DFT results

| Crystal | Theory | Remark | Result |
|---|---|---|---|
| tetragonal copper gallium diselenide (110) on top of tetragonal magnesium silicon arsenide (110) | r²SCAN+rVV10 | this method missed its lab check | valence band step from MgSiAs2 to CuGaSe2 0.47 eV; conduction band step from MgSiAs2 to CuGaSe2 -0.40 eV |
| cubic antiperovskite K3OI (100) covered by trigonal Ag2BaS2 (0001) | r²SCAN+rVV10 | - | interface separation energy 1.02 J/m^2; minimum interfacial distance 2.13 angstrom; dipole potential step across the interface 1.95 eV |
| R-3m Y2C(0001) on R-3c AlF3(0001) | r²SCAN+rVV10 | - | minimum interfacial distance 2.27 angstrom; dipole potential step across the interface -1.48 eV |
| orthorhombic indium oxyfluoride (101) covered by cubic ruthenium aluminide (110) | r²SCAN+rVV10 | this method failed a lab check: work of separation | interface separation energy 1.95 J/m^2 |
| Sn on amorphous Al2O3 | r2SCAN meta-GGA | a learned potential made the glass | separated-electrode WF 4.192 eV; work of separation W_sep without relaxation 0.472 J/m^2 |
| single-layer palladium diselenide/lead (111) | r²SCAN+rVV10 | - | ideal work of separation (unrelaxed) 0.474 J/m^2; interface distance d 2.932 angstrom; work function Φ of the contact 3.895 eV; vacuum level (VL) shift due to the added sheet 0.594 eV |
| hexagonal cadmium sulfide (10-10) covered by tetragonal yttrium disilicide (001) | r²SCAN+rVV10 | - | minimum interfacial distance 2.67 angstrom; dipole potential step across the interface -0.63 eV |
| cubic lanthanum aluminate (110) covered by cubic lead sulfide (110) | r²SCAN+rVV10 | - | interface separation energy 0.66 J/m^2; minimum interfacial distance 2.34 angstrom; dipole potential step across the interface -0.58 eV |
| Sb2Te2Se on ZrNBr | r²SCAN+rVV10 | - | binding energy per unit area 13.50 meV/Å²; interlayer separation 3.658 angstrom; interlayer dipole step 0.03 eV |
| Cmcm HfSi2(010) on P4/nmm SnO(001) | r²SCAN+rVV10 | this method failed a lab check: work of separation | interface separation energy 1.61 J/m^2 |
| titanium disilicide (021) [Cmcm] covered by trigonal hafnium ditelluride (0001) | r²SCAN+rVV10 | - | interface separation energy 0.37 J/m^2; minimum interfacial distance 2.93 angstrom; contact potential -0.07 eV |
| tetragonal copper indium sulfide (110) on top of cubic zinc selenide (110) | r²SCAN+rVV10 with dielectric-dependent hybrid r²SCAN band edges | this method missed its lab check | conduction band step from ZnSe to CuInS2 -0.88 eV |